KCa(NH2)3 (P21/c)
functional: r²SCAN
elastic constant C46: -2.4 GPa

V₂MnB₂ (Immm)
functional: r²SCAN
elastic constant C44: 168 GPa
elastic constant C55: 215 GPa
elastic constant C66: 252 GPa

Sc₂PdSn (P2₁/m)
functional: r²SCAN
elastic constant C11: 161 GPa
elastic constant C12: 78.0 GPa
elastic constant C13: 57.4 GPa
elastic constant C22: 158 GPa
elastic constant C23: 78.9 GPa
elastic constant C33: 104 GPa

MgW₂O₆ (Pmn2₁)
functional: r²SCAN+U
elastic constant C44: 120 GPa
elastic constant C55: 58.4 GPa
elastic constant C66: 62.9 GPa